## Si DB with N_2O backbonding near the Si4O5N2/Si(001) interface, 4.1 Å into the amorphous Si4O5N2 from interface 1, total charge 0, reaction: Si-H + HF → Si-F + H2
r2SCAN results
remark: one path at one site in one model; an end point may not be fully relaxed; more than one step, with one saddle converged; the products have a lower arrangement; only H's modes are counted; not checked against measurements
zero-point energy correction to the forward activation energy, with hydrogen: -0.111 eV
ΔE_ZPE‡ (forward, D): -0.078 eV
ΔE_ZPE,rev (H): 0.062 eV
change in reverse barrier height due to zero-point energy, D case: 0.044 eV
change in reaction energy due to zero-point energy, for hydrogen: -0.172 eV
reaction ZPE change, products minus reactants, with D: -0.122 eV

## Si dangling bond (two Si and one O back bonds) near the interface of HfO2 on Si(001) with a SiO2 interlayer, 0.6 Å into the Si from interface 1, the upper (001) face of Si against SiO2, total charge 0, reaction: Si-H + H′2 → Si-H′ + HH′
r2SCAN results
remark: one path at one site in one model; more than one step, with one saddle converged; only H's modes are counted; the same calculation in HSE06 missed its lab check
zero-point energy correction to the forward activation energy, with hydrogen: -0.043 eV
ΔE_ZPE‡ (forward, D): -0.031 eV
ΔE_ZPE,rev (H): 0.012 eV
change in reverse barrier height due to zero-point energy, D case: 0.008 eV
change in reaction energy due to zero-point energy, for hydrogen: -0.055 eV
reaction ZPE change, products minus reactants, with D: -0.039 eV

## C dangling bond back-bonded to three Si atoms near the Al2O3/4H-SiC(0001) interface, 0.9 Å into the 4H-SiC from interface 2, the C face, (000-1), of 4H-SiC against Al2O3, total charge 0, reaction: C• + H2 → C-H + H
r2SCAN results
remark: one path at one site in one model; the released atom ends up bonded, not free; the start is hardly a minimum; the products have a lower arrangement; only H's modes are counted; the same calculation in HSE06 missed its lab check
zero-point energy correction to the forward activation energy, with hydrogen: -0.091 eV
ΔE_ZPE‡ (forward, D): -0.064 eV
ΔE_ZPE,rev (H): -0.091 eV
change in reverse barrier height due to zero-point energy, D case: -0.065 eV
change in reaction energy due to zero-point energy, for hydrogen: 0.001 eV
reaction ZPE change, products minus reactants, with D: 0.000 eV

## silicon dangling bond back-bonded to three nitrogen atoms near the interface of Si3N4 with the (1-100) surface of GaN, 5.0 Å into the amorphous Si3N4 from interface 2, total charge 0, reaction: Si• + H2 → Si-H + H
r2SCAN results
remark: one path at one site in one model; the released atom ends up bonded, not free; an end point may not be fully relaxed; the bonds that change differ from those named; more than one step, with one saddle converged; the path dips below its end; only H's modes are counted; not checked against measurements
zero-point energy correction to the forward activation energy, with hydrogen: -0.158 eV
ΔE_ZPE‡ (forward, D): -0.112 eV
ΔE_ZPE,rev (H): -0.137 eV
change in reverse barrier height due to zero-point energy, D case: -0.097 eV
change in reaction energy due to zero-point energy, for hydrogen: -0.021 eV
reaction ZPE change, products minus reactants, with D: -0.015 eV

## oxygen vacancy near the SiO2/Si(001) interface, 0.0 Å into the Si from interface 1, total charge +1, reaction: Si-H-Si → Si-Si + H on a nearby anion
r2SCAN results
remark: one path at one site in one model; more than one step, with one saddle converged; only H's modes are counted; not checked against measurements
zero-point energy correction to the forward activation energy, with hydrogen: -0.123 eV
ΔE_ZPE‡ (forward, D): -0.087 eV
ΔE_ZPE,rev (H): -0.185 eV
change in reverse barrier height due to zero-point energy, D case: -0.131 eV
change in reaction energy due to zero-point energy, for hydrogen: 0.062 eV
reaction ZPE change, products minus reactants, with D: 0.044 eV

## an O vacancy near the interface of amorphous HfO2 on amorphous SiO2, 1.2 Å into the amorphous HfO2 from interface 1, total charge +1, reaction: H in the O vacancy → the vacancy + H on a nearby anion
r2SCAN results
remark: one path at one site in one model; the products have a lower arrangement; only H's modes are counted; not checked against measurements
zero-point energy correction to the forward activation energy, with hydrogen: 0.034 eV
ΔE_ZPE‡ (forward, D): 0.024 eV
ΔE_ZPE,rev (H): -0.078 eV
change in reverse barrier height due to zero-point energy, D case: -0.055 eV
change in reaction energy due to zero-point energy, for hydrogen: 0.112 eV
reaction ZPE change, products minus reactants, with D: 0.079 eV

## an O vacancy near the interface of amorphous Al2O3 on amorphous InGaZn4O7, 2.2 Å into the amorphous InGaZn4O7 from interface 1, total charge +2, reaction: H in the O vacancy + H on a nearby anion → the vacancy + H2
r2SCAN results
remark: one path at one site in one model; the reactants have a lower arrangement; only H's modes are counted; not checked against measurements
zero-point energy correction to the forward activation energy, with hydrogen: -0.127 eV
ΔE_ZPE‡ (forward, D): -0.090 eV
ΔE_ZPE,rev (H): -0.012 eV
change in reverse barrier height due to zero-point energy, D case: -0.009 eV
change in reaction energy due to zero-point energy, for hydrogen: -0.115 eV
reaction ZPE change, products minus reactants, with D: -0.081 eV

## near-interfacial V_O in an amorphous HfO2/Al2O3 bilayer, both layers amorphous, 5.5 Å into the amorphous HfO2 from interface 1, total charge 0, reaction: the O vacancy + H2 → 2 H on its cations
r2SCAN results
remark: one path at one site in one model; may include a change elsewhere in the stack; only H's modes are counted, with one too many at the saddle; not checked against measurements
zero-point energy correction to the forward activation energy, with hydrogen: -0.091 eV
ΔE_ZPE‡ (forward, D): -0.065 eV
ΔE_ZPE,rev (H): -0.046 eV
change in reverse barrier height due to zero-point energy, D case: -0.033 eV
change in reaction energy due to zero-point energy, for hydrogen: -0.045 eV
reaction ZPE change, products minus reactants, with D: -0.032 eV

## a C dangling bond (backed by three Si) near the interface of SiO2 on the polar faces of 4H-SiC, 0.8 Å into the 4H-SiC from interface 2, the C face, (000-1), of 4H-SiC against SiO2, total charge 0, reaction: C-H → bare C + H in a nearby bond
r2SCAN results
remark: one path at one site in one model; only H's modes are counted; the same calculation in HSE06 missed its lab check
zero-point energy correction to the forward activation energy, with hydrogen: -0.139 eV
ΔE_ZPE‡ (forward, D): -0.098 eV
ΔE_ZPE,rev (H): -0.121 eV
change in reverse barrier height due to zero-point energy, D case: -0.086 eV
change in reaction energy due to zero-point energy, for hydrogen: -0.017 eV
reaction ZPE change, products minus reactants, with D: -0.012 eV

## O vacancy in the vicinity of the a-InGaZnO4/a-SiO2 interface (model no. 2), 5.3 Å into the amorphous SiO2 from interface 2, total charge 0, reaction: Si-Si + H2 → Si-H + H-Si
r2SCAN results
remark: one path at one site in one model; may include a change elsewhere in the stack; only H's modes are counted; not checked against measurements
zero-point energy correction to the forward activation energy, with hydrogen: 0.063 eV
ΔE_ZPE‡ (forward, D): 0.044 eV
ΔE_ZPE,rev (H): -0.116 eV
change in reverse barrier height due to zero-point energy, D case: -0.082 eV
change in reaction energy due to zero-point energy, for hydrogen: 0.178 eV
reaction ZPE change, products minus reactants, with D: 0.126 eV

## V_O near the a-Al2O3/bixbyite-In2O3(001) interface, 5.2 Å into the amorphous Al2O3 from interface 1, total charge +1, reaction: H in the O vacancy → the vacancy + H on a nearby anion
r2SCAN results
remark: one path at one site in one model; may include a change elsewhere in the stack; the products have a lower arrangement; only H's modes are counted; not checked against measurements
zero-point energy correction to the forward activation energy, with hydrogen: -0.090 eV
ΔE_ZPE‡ (forward, D): -0.064 eV
ΔE_ZPE,rev (H): -0.140 eV
change in reverse barrier height due to zero-point energy, D case: -0.099 eV
change in reaction energy due to zero-point energy, for hydrogen: 0.050 eV
reaction ZPE change, products minus reactants, with D: 0.035 eV

## regular O atom near the a-Al2O3/a-In3GaZn2O8 interface, 1.4 Å into the amorphous In3GaZn2O8 from interface 2, total charge +1, reaction: O-H → H on another O, sought towards the channel's middle
r2SCAN results
remark: one path at one site in one model; only H's modes are counted; not checked against measurements
zero-point energy correction to the forward activation energy, with hydrogen: -0.134 eV
ΔE_ZPE‡ (forward, D): -0.095 eV
ΔE_ZPE,rev (H): -0.138 eV
change in reverse barrier height due to zero-point energy, D case: -0.098 eV
change in reaction energy due to zero-point energy, for hydrogen: 0.004 eV
reaction ZPE change, products minus reactants, with D: 0.003 eV